{"compound": "wolframite-type nickel(II) tungstate", "system": "-3.6% strain along [001], no Poisson relaxation", "method": "r2SCAN", "magnetic moment per atom [Bohr magnetons per atom]": 0.33}
{"compound": "Cd₂MnO₄ (cadmium manganese oxide)", "space_group": "#69", "system": "P = 5 GPa", "method": "PBEsol", "highest spin moment of any atom [Bohr magnetons]": 2.469}